Simulation summary

formula; symmetry; system; method; result; experiment
Fe2O3; P21/m, monoclinic; -; r2SCAN+U; net spin moment 0.00 μ_B/atom; Fe2O3 (γ, defect spinel, Fd-3m): saturation moment per atom 0.5 μB
HgO4W; C2/c, monoclinic; -; r2SCANh; "calculated smallest direct band-gap energy Eg,dir 3.88 eV; ρ 9.14 g/cc; energy above the convex hull of competing phases -38 meV per atom"; density 9.212 g/cm³ (monoclinic)
IrReV6; Pm-3, cubic; -; r²SCAN; formation energy per atom -0.40 eV per atom; -
As2CrO6V; P-31c, trigonal; transition: Néel; r2SCAN+rVV10 fit to orders; "Weiss temperature θ from a fit to spin-configuration energies -720 K; magnon bandwidth from energy mapping 184 meV"; -
Ag2K4Te3; Cmcm, orthorhombic; -; r²SCAN; formation energy per atom -0.82 eV per atom; -
HfRh2S6; P-31m, trigonal; -; HSE06; calculated electronic band gap 0.00 eV; -
Sc2Ni2Hg; Cmmm; -; r²SCAN; "shear modulus of elasticity 36 GPa; Young's modulus of elasticity 96 GPa"; -
Ir4V; I4/m, tetragonal; -; PBE; calculated electronic band gap 0.00 eV; -